According to r²SCAN+rVV10//rev-vdW-DF2, the dissociation of adsorbed SiH4 into adsorbed SiH3 and H on Si-precovered Mo(110) (10.7 Si atoms per nm²) (lateral cell area: 1.12 nm²) (remark: the same calculation in rev-vdW-DF2 missed its lab check on clean surfaces' barriers) has an activation barrier from the adsorbed reactant of 0.22 eV, a reverse activation barrier from the separately adsorbed products of 1.47 eV and an energy of the transition state relative to the gas-phase reactant of -0.04 eV. At the RPBE//rev-vdW-DF2 level, the reaction C2H6* → C2H5* + H* on Ru(0001) (remark: the reactant is unbound in this method, so this means little) shows an activation barrier from the adsorbed reactant of 0.86 eV.